amorphous Si3N4 with 4.3 F and 4.3 NH per nm², etch step (*N)2(*NH)SiF + H2O(g) → (*N)(*NH)SiF(OH) + *NH (H2O breaking the Si-N back bond (to *N)), at the Si that starts bonded to F at 1.59, N at 1.69, N at 1.80 and N at 1.84 Å, whose 1.84 Å bond breaks, 1.16 nm² cell; HSE06-D3(BJ)//r2SCAN+rVV10 (remark: not checked against measurements; its edge-sharing tetrahedra may be unusually reactive; one patch of a glass that a learned potential made; one site of one small amorphous model; the surface is metastable, as it has a lower form); reaction energy (from the separated reactants to the product): -1.97 eV
S diffusion along the coincidence interface of Cu(111) with bcc Ta(110), CSL-type match of 14:10 surface cells, in-plane rotation 10.2°, Ta strain 3.1% and -2.7%; GGA-PBEsol (remark: the same calculation in r2SCAN missed its lab check; an idealized interface); migration barrier of the pair of substitutional S and a vacancy on Cu sites (along [-101]): 1.61 eV; migration barrier of the pair of substitutional S and a vacancy on Cu sites (along [1-21]): 1.61 eV; migration barrier of the S interstitial or interstitialcy (along [-101]): 1.92 eV; migration barrier of the S interstitial or interstitialcy (along [1-21]): 1.92 eV